DFT (r2SCAN) run on V2AlC MAX phase (space group P63/mmc) finished: total magnetic moment per atom = 0.00 μB per atom
DFT (r2SCAN) run on NiGaSi (space group P4/mbm) finished: total magnetic moment per atom = 0.00 μB per atom
r2SCAN+rVV10 run on Ba2N (space group R3m) finished: total magnetic moment per atom = 0.00 μB per atom
r2SCAN+U run on Y7Ni8AlF40 (space group P2) finished: total magnetic moment per atom = 0.00 μB per atom
DFT (r2SCAN) run on AgCuBeGeS4 (space group I-4) finished: total magnetic moment per atom = 0.00 μB per atom
hybrid DFT (HSE06) run on CaH2 (space group P42/mnm) finished: total magnetic moment per atom = 0.00 μB per atom
DFT (r2SCAN) run on Rb2Ni9In11 (space group R-3m) finished: total magnetic moment per atom = 0.00 μB per atom
DFT (r2SCAN) run on BiInTeO6 (space group P312) finished: total magnetic moment per atom = 0.00 μB per atom
DFT (r2SCAN) run on Ni2CuIn6 (space group I4/mmm) finished: total magnetic moment per atom = 0.00 μB per atom
DFT (r2SCAN) run on tetracobalt nitride (space group Pm-3m) finished: total magnetic moment per atom = 1.37 μB per atom
DFT (r2SCAN) run on KMg2V4Si8O24 (space group P2/m) finished: total magnetic moment per atom = 0.00 μB per atom
r2SCAN+U run on Mn2Sc3AlO8 (space group P213) finished: total magnetic moment per atom = 0.00 μB per atom